First-principles data

Q: What does r2SCAN meta-GGA give for Pu2C3-type yttrium sesquicarbide?
A: The formation energy per atom is -0.39 eV atom⁻¹.

Q: What does r2SCAN meta-GGA give for the (21-31) surface plane of phenakite (beryllium silicate)?
A: The surface energy is 1.41 J/m^2.

Q: What does r2SCAN meta-GGA give for Sr₂Sn₃O₈ (space group P6₃mc)?
A: The formation energy per atom is -2.21 eV atom⁻¹.

Task: estimate the r2SCAN meta-GGA result for chalcopyrite silver aluminum telluride.
Answer: electron-phonon coupling strength calculated with r2SCAN at a hole concentration of 0.1 per atom 0.53, logarithmic average phonon frequency ω_log at 0.1 holes per atom in r2SCAN 6.1 meV, r2SCAN superconducting transition temperature from anisotropic theory with 0.1 holes per atom 1.0 K and r2SCAN superconducting transition temperature at a doping of 0.1 holes per atom 0.9 K

Q: What does r2SCAN meta-GGA give for LiAg₃O₄ (space group P2/m)?
A: The formation energy per atom is -0.47 eV atom⁻¹.

Q: What does r2SCAN meta-GGA give for ZnTiNb2O8 (space group C2/c)?
A: The atomic volume is 11.0 A^3/atom.

Task: estimate the BEEF-vdW result for ZrNiSb (space group Pnma) (compare: mixture).
Answer: BEEF-vdW formation energy -0.600 eV atom⁻¹, Bayesian error estimate for the energy of formation (BEEF-vdW) 0.169 eV atom⁻¹, spread in the energy relative to the mixture of competing phases 94 meV atom⁻¹ and proportion of ensemble members predicting it to be more stable than the competing-phase mixture 45 %

Q: What does Boltzmann equation in r2SCAN+rVV10 give for InAsSe (space group Pnma)?
A: The r2SCAN BTE coherent share of κ_lat at 300 K is 1.00 %, the ratio of maximum to minimum directional lattice thermal conductivity at 300 K from the Boltzmann transport equation with the r2SCAN functional is 11.78, the κ_lat along the lowest-conductivity axis (T = 300 K, BTE, r²SCAN) is 0.93 W/(m·K), the mean relative phonon linewidth at 300 K (BTE, r2SCAN) is 1.40 % and the isotropically averaged lattice contribution to the thermal conductivity at 300 K (vdW-corrected r2SCAN) is 5.3 W/(m·K).

Q: What does r2SCAN meta-GGA give for the (21-31) surface plane of Ho₆BiO₁₂ (space group R-3)?
A: The work function is 5.87 eV.

Task: estimate the Boltzmann equation in r2SCAN+rVV10, with P's mass set to 74.9 result for diphosphorus trisulfide (space group P2₁/c) (temperature: 300, mass of: P, mass: 74.9).
Answer: coherence fraction κC/(κP + κC) at 300 K from r2SCAN BTE calculations with one element's mass modified 2.96 %, Γ_4ph/Γ_total of heat-carrying phonons at 300 K (r2SCAN, BTE, mass of one element changed) 7.8 %, mean free path above which phonons carry half of the heat at 300 K (Boltzmann transport equation, r²SCAN, altered mass for one element) 23.2 nm, lattice thermal conductivity along the a axis at 300 K from the Boltzmann transport equation in r2SCAN with the atomic mass of one element changed 3.44 W/(m·K), κl,b (300 K, BTE, r2SCAN, mass substitution on one element) 0.86 W/(m·K) and κL along c at 300 K (r2SCAN BTE, mass of one atomic species changed) 7.80 W/(m·K)

Task: estimate the r2SCAN+rVV10 result for KNaSe (space group Pnma).
Answer: formation energy per atom -1.32 eV atom⁻¹

Q: What does r2SCAN+rVV10 give for the (10-10) surface plane of BaNiO3-type barium titanium selenide?
A: The surface energy is 0.39 J/m^2.

Task: estimate the G0W0 from r2SCAN (with r2SCAN's spin-orbit coupling added) result for Ca₄TeS₃ (space group R3m).
Answer: minimum vertical band gap from one-shot GW with spin-orbit coupling 3.53 eV and calculated energy difference between the lowest direct and fundamental quasiparticle gaps (G₀W₀ including spin–orbit coupling) 0.00 eV

Task: estimate the r2SCAN meta-GGA result for the (10-11) surface plane of Zr₃TaCo₈ (space group R3m).
Answer: surface energy 2.36 J/m^2

Q: What does r2SCAN meta-GGA give for Zr₅TaN₆ (space group C2/m)?
A: The magnetic moment is 0.00 μB/atom.

Task: estimate the r2SCAN meta-GGA result for δ1-molybdenum mononitride.
Answer: vF (rms) 6.70 10⁵ m/s, plasma frequency along the a axis 7.36 eV, unscreened plasma frequency along b 7.36 eV and plasma frequency along the c axis 8.67 eV